Computed values

compound  case  method  remark  result
a-InGaZnO4 obtained at a quenching rate of 3 K ps⁻¹  O atom (bonded to 3 In and 1 Zn; 3.89 Å from the defect) at an O vacancy with one H 2.2 Å away (charge -1; as H on metal; the missing O was bonded to 2 Ga and 1 Zn; the metals nearest to the vacant site are Ga at 1.6 Å, Ga at 1.6 Å, Zn at 2.1 Å, Ga at 3.2 Å and Zn at 3.4 Å)  r2SCAN  such values missed their lab check; a learned potential made the glass; metals trap two of the electrons, and in HSE06 such forms are almost never as stable as charge +1  ¹⁷O QCC (C_Q) 2.40 MHz; EFG asymmetry parameter η 0.89
amorphous ternary oxide containing indium and gallium in a mole ratio of 1 to 1  O atom (bonded to 3 In and 1 Ga; to 3 In without the defect; 2.69 Å from the defect) at an O vacancy holding one H (charge -1; as H on metal; the missing O was bonded to 3 In and 1 Ga; nearest metals Ga at 1.9 Å, In at 2.4 Å, In at 2.6 Å, In at 2.7 Å and In at 3.1 Å)  LAK on r²SCAN geometries  such values missed their lab check; a learned potential made the glass; it may ionize in a larger cell; metals trap two of the electrons, and in HSE06 such forms are almost never as stable as charge +1; includes a lasting rearrangement of the glass  ¹⁷O QCC (C_Q) -1.60 MHz
amorphous ternary oxide containing indium and gallium in a mole ratio of 2 to 1  O atom (bonded to 3 In and 1 Ga; 3.40 Å from the defect) at interstitial H (charge +1; as a hydroxyl; nearest metals Ga at 2.4 Å, In at 2.6 Å, Ga at 2.9 Å, In at 2.9 Å and In at 3.1 Å)  LAK on r²SCAN geometries  such values missed their lab check; a learned potential made the glass  ¹⁷O QCC (C_Q) -0.73 MHz
amorphous ternary oxide containing indium and zinc in a mole ratio of 5 to 1  O atom (bonded to 3 In; 3.85 Å from the defect) at interstitial H (charge +1; as a hydroxyl; nearest metals Zn at 2.5 Å, In at 2.6 Å, In at 2.7 Å, In at 2.9 Å and In at 3.1 Å)  r2SCAN  such values missed their lab check; a learned potential made the glass  ¹⁷O QCC (C_Q) 2.27 MHz; EFG asymmetry parameter η 0.68
In2O3 in the amorphous state  O atom (bonded to 3 In; 3.60 Å from the defect) at an O vacancy holding one H (charge +1; as H on metal; the missing O was bonded to 4 In; nearest metals In at 2.2 Å, In at 2.3 Å, In at 2.3 Å, In at 2.6 Å and In at 3.9 Å)  HSE06 on r²SCAN geometries  such values missed their lab check; a learned potential made the glass  ¹⁷O QCC (C_Q) 5.30 MHz
non-crystalline In–Ga–Zn oxide with [In]:[Ga]:[Zn] = 1:1:4  O atom (bonded to 2 Ga and 1 Zn; 2.95 Å from the defect) at an O vacancy (charge 0; the missing O was bonded to 1 In, 1 Ga and 2 Zn; nearest metals Ga at 1.6 Å, Zn at 1.7 Å, In at 2.1 Å, Zn at 2.6 Å and Ga at 3.3 Å)  r2SCAN  such values missed their lab check; a learned potential made the glass  ¹⁷O QCC (C_Q) 3.63 MHz; EFG asymmetry parameter η 0.78
amorphous Ga2O3  O atom (bonded to 3 Ga; 2.72 Å from the defect) at interstitial H (charge +1; as a hydroxyl; nearest metals Ga at 2.4 Å, Ga at 2.5 Å, Ga at 2.8 Å, Ga at 3.0 Å and Ga at 3.1 Å)  r2SCAN  such values missed their lab check; a learned potential made the glass; includes a lasting rearrangement of the glass  ¹⁷O QCC (C_Q) 5.19 MHz; EFG asymmetry parameter η 0.68
non-crystalline In–Ga–Zn oxide with [In]:[Ga]:[Zn] = 3:1:1  O atom (bonded to 1 In and 2 Ga at 1.85 to 2.16 Å), non-defective cell, melt-quench realization 8  HSE06 on r²SCAN geometries  such values missed their lab check; a learned potential made the glass  ¹⁷O QCC (C_Q) 6.57 MHz
amorphous ternary oxide containing gallium and zinc in a mole ratio of 5 to 1  O atom (bonded to 2 Ga and 1 Zn at 1.82 to 2.03 Å), non-defective cell, melt-quench realization 8  HSE06 on r²SCAN geometries  such values missed their lab check; a learned potential made the glass  ¹⁷O QCC (C_Q) 5.98 MHz
amorphous In-Ga-Zn oxide (In:Ga:Zn = 4:1:1)  O atom (bonded to 4 In; 3.97 Å from the defect) at interstitial H (charge +1; as a hydroxyl; nearest metals Ga at 2.6 Å, In at 2.6 Å, In at 2.8 Å, In at 3.0 Å and In at 3.3 Å)  LAK on r²SCAN geometries  such values missed their lab check; a learned potential made the glass; the structure isn't a minimum in HSE06; includes a lasting rearrangement of the glass  ¹⁷O QCC (C_Q) 2.06 MHz
non-crystalline In–Ga–Zn oxide with [In]:[Ga]:[Zn] = 2:1:3  O atom (bonded to 4 In at 2.08 to 2.40 Å), non-defective cell, melt-quench realization 6  HSE06 on r²SCAN geometries  such values missed their lab check; a learned potential made the glass  ¹⁷O QCC (C_Q) -2.50 MHz
non-crystalline In–Ga–Zn oxide with [In]:[Ga]:[Zn] = 2:3:1  O atom (bonded to 1 Ga and 3 Zn at 1.89 to 2.11 Å), non-defective cell, melt-quench realization 6  HSE06 on r²SCAN geometries  such values missed their lab check; a learned potential made the glass  ¹⁷O QCC (C_Q) 2.77 MHz
non-crystalline In–Ga–Zn oxide with [In]:[Ga]:[Zn] = 2:1:1  O atom (bonded to 2 In and 1 Ga; 2.61 Å from the defect) at an O vacancy with one H 2.6 Å away (charge -1; as H on metal; the missing O was bonded to 1 In, 1 Ga and 2 Zn; the metals nearest to the vacant site are Ga at 1.6 Å, In at 1.7 Å, Zn at 2.2 Å, Zn at 2.3 Å and Zn at 3.6 Å)  HSE06 on r²SCAN geometries  such values missed their lab check; a learned potential made the glass; metals trap two of the electrons, and in HSE06 such forms are almost never as stable as charge +1  ¹⁷O QCC (C_Q) 2.92 MHz
non-crystalline In–Ga–Zn oxide with [In]:[Ga]:[Zn] = 1:3:6  O atom (bonded to 1 Ga and 3 Zn; 3.22 Å from the defect) at an O vacancy with one H 2.9 Å away (charge -1; as H on metal; the missing O was bonded to 1 Ga and 3 Zn; the metals nearest to the vacant site are Zn at 1.7 Å, Ga at 1.7 Å, Zn at 1.7 Å, Zn at 2.6 Å and Zn at 2.9 Å)  r2SCAN  such values missed their lab check; a learned potential made the glass; metals trap two of the electrons, and in HSE06 such forms are almost never as stable as charge +1  ¹⁷O QCC (C_Q) 2.26 MHz; EFG asymmetry parameter η 0.38
non-crystalline In–Ga–Zn oxide with [In]:[Ga]:[Zn] = 3:1:2  O atom (bonded to 1 In and 2 Ga; 2.78 Å from the defect) at interstitial H (charge +1; as a hydroxyl; nearest metals Zn at 2.4 Å, Zn at 2.5 Å, Zn at 2.7 Å, Zn at 2.8 Å and Ga at 3.1 Å)  LAK on r²SCAN geometries  such values missed their lab check; a learned potential made the glass; the sign means little, as η is near 1  ¹⁷O QCC (C_Q) 4.27 MHz
non-crystalline In–Ga–Zn oxide with [In]:[Ga]:[Zn] = 3:2:1  O atom (bonded to 2 In, 1 Ga and 1 Zn; to 1 In, 1 Ga and 1 Zn without the defect; 3.34 Å from the defect) at an O vacancy (charge +2; the missing O was bonded to 1 In and 2 Ga; nearest metals Ga at 1.7 Å, In at 2.4 Å, Ga at 2.9 Å, Ga at 3.0 Å and In at 3.4 Å)  HSE06 on r²SCAN geometries  such values missed their lab check; a learned potential made the glass; includes a lasting rearrangement of the glass  ¹⁷O QCC (C_Q) 2.77 MHz
amorphous ternary oxide containing indium and zinc in a mole ratio of 2 to 1  O atom (bonded to 3 In and 1 Zn; 2.88 Å from the defect) at an O vacancy (charge 0; the missing O was bonded to 3 In; nearest metals In at 1.6 Å, In at 2.0 Å, In at 2.4 Å, Zn at 3.1 Å and In at 3.5 Å)  r2SCAN  such values missed their lab check; a learned potential made the glass  ¹⁷O QCC (C_Q) -2.38 MHz; EFG asymmetry parameter η 0.82
non-crystalline In–Ga–Zn oxide with [In]:[Ga]:[Zn] = 1:1:2  O atom (bonded to 1 In and 2 Zn; 3.44 Å from the defect) at interstitial H (charge -1; as a hydroxyl; nearest metals Ga at 2.3 Å, Ga at 2.4 Å, In at 2.8 Å, In at 2.8 Å and Zn at 2.9 Å)  LAK on r²SCAN geometries  such values missed their lab check; a learned potential made the glass; it may ionize in a larger cell; metals trap two of the electrons, and in HSE06 such forms are almost never as stable as charge +1; includes a lasting rearrangement of the glass  ¹⁷O QCC (C_Q) 4.00 MHz
non-crystalline In–Ga–Zn oxide with [In]:[Ga]:[Zn] = 1:4:1  O atom (bonded to 3 Ga; 3.65 Å from the defect) at an O vacancy (charge +2; the missing O was bonded to 2 Ga and 1 Zn; nearest metals Ga at 1.6 Å, Ga at 2.4 Å, Zn at 2.7 Å, Ga at 3.0 Å and Ga at 3.5 Å)  r2SCAN  such values missed their lab check; a learned potential made the glass; includes a lasting rearrangement of the glass  ¹⁷O QCC (C_Q) 5.51 MHz; EFG asymmetry parameter η 0.11
amorphous In-Zn oxide (In:Zn = 1:3)  O atom (bonded to 4 Zn; 3.25 Å from the defect) at an O vacancy (charge 0; the missing O was bonded to 1 In and 3 Zn; nearest metals Zn at 1.8 Å, Zn at 1.9 Å, In at 2.2 Å, Zn at 2.8 Å and Zn at 3.4 Å)  r2SCAN  such values missed their lab check; a learned potential made the glass  ¹⁷O QCC (C_Q) -1.59 MHz; EFG asymmetry parameter η 0.59
amorphous ternary oxide containing gallium and zinc in a mole ratio of 2 to 1  O atom (bonded to 2 Ga and 2 Zn; 3.30 Å from the defect) at interstitial H (charge +1; as a hydroxyl; nearest metals Ga at 2.4 Å, Ga at 2.5 Å, Zn at 2.5 Å, Ga at 2.6 Å and Ga at 3.4 Å)  LAK on r²SCAN geometries  such values missed their lab check; a learned potential made the glass; includes a lasting rearrangement of the glass  ¹⁷O QCC (C_Q) 3.00 MHz
non-crystalline In–Ga–Zn oxide with [In]:[Ga]:[Zn] = 2:1:2  O atom (bonded to 1 In, 1 Ga and 1 Zn; to 2 In, 1 Ga and 1 Zn without the defect; 3.13 Å from the defect) at interstitial H (charge -1; as a hydroxyl; nearest metals Zn at 2.6 Å, Zn at 2.7 Å, In at 2.7 Å, Ga at 3.0 Å and Zn at 3.2 Å)  r2SCAN  such values missed their lab check; a learned potential made the glass; it may ionize in a larger cell; metals trap two of the electrons, and in HSE06 such forms are almost never as stable as charge +1; includes a lasting rearrangement of the glass  ¹⁷O QCC (C_Q) 3.40 MHz; EFG asymmetry parameter η 0.88
amorphous ternary oxide containing gallium and zinc in a mole ratio of 1 to 1  O atom (bonded to 2 Ga and 1 Zn; 3.30 Å from the defect) at an O vacancy with one H 2.4 Å away (charge -1; as H on metal; the missing O was bonded to 1 Ga and 2 Zn; the metals nearest to the vacant site are Ga at 1.4 Å, Zn at 1.6 Å, Zn at 1.7 Å, Ga at 3.3 Å and Ga at 3.4 Å)  HSE06 on r²SCAN geometries  such values missed their lab check; a learned potential made the glass; metals trap two of the electrons; the sign means little, as η is near 1  ¹⁷O QCC (C_Q) 3.94 MHz
amorphous ternary oxide containing indium and zinc in a mole ratio of 1 to 5  O atom (bonded to 1 In and 3 Zn; 3.06 Å from the defect) at an O vacancy (charge 0; the missing O was bonded to 1 In and 3 Zn; nearest metals Zn at 1.7 Å, Zn at 1.9 Å, Zn at 2.0 Å, In at 2.6 Å and Zn at 3.1 Å)  LAK on r²SCAN geometries  such values missed their lab check; a learned potential made the glass; it may ionize in a larger cell  ¹⁷O QCC (C_Q) 1.73 MHz